Computed values

DFT (PBEsol) gives Co (P63/mmc) (under a constant hydrostatic pressure of 4 GPa, in shear on (0001) along [1-100], other stresses relaxed, stress and strain counted from the hydrostatic state) a shear force per unit deformed area at 14% shear strain of 4.43 GPa.
DFT (PBEsol) predicts that boron monoarsenide (BAs) (F-43m) (in shear on (001) along [110], other stresses relaxed) has a shear force per unit deformed area at 1.4% shear strain of 2.10 GPa, a shear force per unit deformed area at 3.5% shear strain of 5.25 GPa, a shear force per unit deformed area at 7% shear strain of 10.4 GPa, a shear force per unit deformed area at 10.5% shear strain of 15.2 GPa, a shear force per unit deformed area at 14% shear strain of 19.6 GPa and a shear force per unit deformed area at 17.5% shear strain of 23.5 GPa.
DFT (PBEsol) gives carborundum (SiC) (P63mc) (6H polytype, in shear on (0001) along [2-1-10], other stresses relaxed) a shear force per unit deformed area at 21% shear strain of 26.7 GPa, a shear force per unit deformed area at 24.5% shear strain of 28.7 GPa, a shear force per unit deformed area at 28% shear strain of 29.5 GPa and a shear force per unit deformed area at 29.8% shear strain of 29.4 GPa.